[rev-vdW-DF2] SiGe3P4Br4 in #5: mean distance from Si to its 2 nearest neighbours = 2.225 Å, mean distance from Ge to its 2 nearest neighbours = 2.229 Å